Q: What does DFT-PBEsol give for a Pb substitutional on Al (PbAl) in rhombohedral LaYAl2O6 (space group R32, no. 155) (1 out of 8)?
A: The a is 5.404 angstrom, the lattice parameter c is 13.20 angstrom, the average distance from the impurity site to the 6 nearest atoms is 2.220 angstrom and the change in average atomic volume is 5.722 %.

Task: estimate the DFT-PBEsol result for B1 KF(110) surface (7.5 Å thick layer).
Answer: CBM depth below vacuum 0.86 eV